DFT results

| crystal | case | method | remark | result |
|---|---|---|---|---|
| Si2H6 adsorbed on Ni/Si-terminated NiSi(111) precovered with 1.7 CH2CHCH2 per nm² | 1.16 nm² cell | r2SCAN+rVV10//rev-vdW-DF2 | the same calculation in rev-vdW-DF2 missed its lab check on clean surfaces; an adsorbed state may be short-lived; it may split as it lands | adsorption energy (negative if bound) -0.47 eV |
| WO₂Cl₂ on Si-terminated tetragonal WSi₂(112) with 4.0 N(CH₃)₂ nm⁻² preadsorbed | 1.24 nm² of surface per periodic cell | optB88-vdW//rev-vdW-DF2 | the same calculation in rev-vdW-DF2 missed its lab check on clean surfaces; the surface itself rearranges; the layer rearranges into a higher form than its reference, and a lower one may exist | adsorption energy (negative if bound) -1.62 eV |
| NH3 adsorbed on Rh(111) precovered with 11.9 O per nm² | 1.01 nm² cell | optB88-vdW//rev-vdW-DF2 | the same calculation in rev-vdW-DF2 missed its lab check on clean surfaces | adsorption energy (negative if bound) -1.49 eV; change in adsorption energy from the clean surface (positive if weaker) -0.36 eV |
| Ru(EtCp)2 adsorbed on Al-terminated RuAl(100) precovered with 2.5 CH3 per nm² | 1.61 nm² cell | rev-vdW-DF2 | this method missed its lab check on clean surfaces | adsorption energy (negative if bound) -1.06 eV; change in adsorption energy from the clean surface (positive if weaker) -0.32 eV |
| Si₃H₈ adsorbed on Si-terminated IrSi(011) (axes b < a < c) carrying 8.9 preadsorbed Cl per nm² | 1.57 nm² of surface per periodic cell | r2SCAN+rVV10//rev-vdW-DF2 | the same calculation in rev-vdW-DF2 missed its lab check on clean surfaces | adsorption energy (negative if bound) -0.36 eV |
| I adatom on Si-terminated PtSi(011) (axes b < a < c) at an Si precoverage of 15.8 nm⁻² | 1.58 nm² of surface per periodic cell | optB88-vdW//rev-vdW-DF2 | the same calculation in rev-vdW-DF2 missed its lab check on clean surfaces; the surface itself rearranges; the layer rearranges into a lower form than its reference; the search may have missed a lower arrangement of the layer | adsorption energy (negative if bound) -2.86 eV; change in adsorption energy from the clean surface (positive if weaker) -0.14 eV |
| OH adsorbed on GaN(10-10), with one OH on each top Ga and one H on each top N | molecular adsorption, coverage 1.01 nm⁻² | r2SCAN+rVV10 | not checked against measurements; at best metastable, as a reacted form is lower in r2SCAN+rVV10 | adsorption energy (negative if bound) -0.60 eV |
| atomic I adsorbed on Si-terminated CoSi2(111) precovered with 3.4 (EtCp) per nm² | 1.49 nm² cell | rev-vdW-DF2 | this method missed its lab check on clean surfaces; the layer has a lower arrangement that the search missed | adsorption energy (negative if bound) -2.33 eV |
| GaMe3 adsorbed on amorphous Ta2O5 with 4.7 OH per nm² | molecular adsorption, coverage 0.79 nm⁻² | RPBE-D3//r2SCAN+rVV10 | not checked against measurements; one small patch, and a learned potential made the glass; the surface is metastable, as it has a lower form | adsorption energy (negative if bound) -1.05 eV |
| pyridine adsorbed on α-cristobalite SiO2(101) with 4.9 Cl per nm² | molecular adsorption, coverage 0.61 nm⁻² | r2SCAN+rVV10 | not checked against measurements | adsorption energy (negative if bound) -0.39 eV |
| cyclo[C(CHCH3)CHCHCHCH] adsorbed on Ni-terminated δ-Ni2Si(100) (axes b < a < c) precovered with 15.3 Si per nm² | 1.05 nm² of surface per periodic cell | RPBE//rev-vdW-DF2 | the same calculation in rev-vdW-DF2 missed its lab check on clean surfaces | adsorption energy (negative if bound) -0.68 eV; change in adsorption energy from the clean surface (positive if weaker) 0.44 eV |
| SiMe3(NHSiMe3) adsorbed on hydroxylated bixbyite In2O3(111), with 3.4 bridging OH per nm² | molecular adsorption, coverage 0.56 nm⁻² | HSE06-D3//r2SCAN+rVV10 | not checked against measurements | adsorption energy (negative if bound) -1.23 eV |